Calculated properties

Calculations on Cr2Sc2Sr3As2O5 [#139] (on the lattice of Ba3Sc2Cr2As2O5) with PBEsol yield a D(E) averaged from about 0.4 eV below to about 0.4 eV above E_F of 0.286 states/eV per atom and a max. atomic spin moment m_s of 2.688 μ_B. Calculations on Ni5B2 [#65] with HSE06 yield a magnetization M of 0.3 μB per atom.